First-principles data

formula, symmetry, case, functional, remark, result, lab value
Ba3MgTe4, "Pm-3m, no. 221", -, DFT (PBEsol), -, calculated band-gap energy 0.00 eV, -
AgHf3, "P4/mmm, no. 123", -, DFT (PBEsol), -, bulk modulus K 120 GPa, -
AsOCl, P4/nmm, -, SCAN+rVV10, -, electron effective mass m* 0.33 mₑ, -
OScZr3, "Pm-3m, no. 221", -, DFT-LDA, -, atomic volume 17.5 A^3/atom, -
C3Ga4, "R-3m, no. 166", +0.8% isotropic strain within the (0001) plane, GW (G0W0 from r2SCAN), -, calculated E_g (direct) 1.974 eV, -
Li6Po2Te, "Immm, no. 71", -, DFT (PBEsol), doubtful, electron effective mass m* 0.34 mₑ, -
Br6Cu2Mo, "R-3, no. 148", -2.4% isotropic strain within the (0001) plane, rVV10, -, calculated band-gap energy 0.00 eV, -
Sb4Se3, R-3m, -, rVV10, -, formation energy per atom -0.19 eV atom⁻¹, -
2H-MoTe2, -, -, DFT-LDA, -, calculated band-gap energy 0.75 eV, "band gap = 1.0 eV (2H, indirect, bulk)"
In2SSn, "I-42d, no. 122", -, PET-OMat-S (machine-learned potential), -, atomic volume 32.3 A^3/atom, -
AgAl2CuS4, "I-42m, no. 121", -, DFT (r2SCAN), -, direction-averaged hole mass m_h (harmonic mean) 0.712 mₑ, -
AlB6Hf2, "P6/mmm, no. 191", -, MACE-MPA-0 (machine-learned potential), -, formation energy per atom -0.61 eV atom⁻¹, -
GeRu4Zn2Zr, "P4/mmm, no. 123", -, hybrid DFT (HSE06), -, calculated band-gap energy 0.00 eV, -
Ti4C2GeSn, P-6m2, -, DFT (PBEsol), -, bulk modulus K 158 GPa, -
CH5NO2, "Pc, no. 7", -, BEEF-vdW, -, lowest optical phonon frequency at Γ (imaginary shown as negative) 57.46 cm⁻¹, -
RuCu5, Cmmm, -, DFT (r2SCAN), -, atomic volume 11.9 A^3/atom, -
MgPb4Se5, R3m, -, GW (G0W0 from r2SCAN), -, calculated band-gap energy 1.23 eV, -
AlCaCu, "P-62m, no. 189", -, DFT (PBEsol), -, elastic modulus C33 102.7 GPa; elastic modulus C44 43.48 GPa; polycrystalline Poisson's ratio ν (Hill average) 0.260; longitudinal wave velocity of the polycrystalline aggregate 5.405 km/s; polycrystalline transverse sound velocity 3.080 km/s; Debye temperature from elastic constants 380.2 K, -
GaInS2, "P2_1/m, no. 11", +2.4% isotropic strain within the (010) plane, DFT-LDA, -, strain energy per atom 4.006 meV atom⁻¹; mean in-plane stress (negative in compression) 1.106 GPa, -
GeInTe2, "R-3m, no. 166", under uniaxial strain of -1% in the [1-100] direction, DFT (r2SCAN), -, lowest optical phonon frequency at Γ (imaginary shown as negative) 35.98 cm⁻¹, -
LaPt4Pd, F-43m, -, PET-MAD-S 1.6 (machine-learned potential), -, lowest optical phonon frequency at Γ (imaginary shown as negative) 42.99 cm⁻¹, -
Ga5P4Sb, "Imm2, no. 44", -0.5% isotropic strain within the (100) plane, DFT (PBEsol), -, strain energy per atom 0.567 meV atom⁻¹; mean in-plane stress (negative in compression) -0.847 GPa, -
ZrRuCl6, P31m, -, vdW-DF2, without LO-TO splitting, top zone-centre optical mode 318 cm⁻¹, -
Cl6LiRb2Sb, "Fm-3m, no. 225", -, evGW0@r2SCAN, -, calculated band-gap energy 5.03 eV, -
MnHfN2, P3m1, on the lattice of ZnHfN2, SevenNet-0 (machine-learned potential), without LO-TO splitting, top zone-centre optical mode 541 cm⁻¹, -
BeTe4Zn3, "I-42m, no. 121", "under biaxial strain of +2% in the (001) plane, other dimensions fixed", PET-OMAD-S+D3(BJ) (machine-learned potential), -, strain energy per atom 7.465 meV atom⁻¹; mean in-plane stress (negative in compression) 2.245 GPa, -
B2NP, "R3m, no. 160", "under biaxial strain of +1.5% in the (0001) plane, other dimensions fixed", hybrid DFT (HSE06), -, calculated band-gap energy 1.24 eV, -
Lu, P63/mmc, "+3% biaxial strain in the (11-20) plane, other dimensions held", rev-vdW-DF2, -, average DOS within approximately ±0.2 eV of the Fermi level 1.790 states/eV per atom; mean Fermi speed 2.792 10⁵ m/s; strain energy per atom 14.41 meV atom⁻¹; mean in-plane stress (negative in compression) 3.264 GPa, -
B7N4P3, "I-4m2, no. 119", -, hybrid DFT (HSE06), -, calculated band-gap energy 1.59 eV, -
Sc2Zr2Cd, I4/mmm, -, MACE-MPA-0 (machine-learned potential), -, formation energy per atom -0.12 eV atom⁻¹, -
Al2InLi3Y6, "Immm, no. 71", -, HSE12s, -, atomic volume 25.0 A^3/atom, -
HfSi2, "P6_422, no. 181", lattice parameters set to TaSi2 values, DFT (r2SCAN), -, average DOS within approximately ±0.2 eV of the Fermi level 0.311 states/eV per atom, -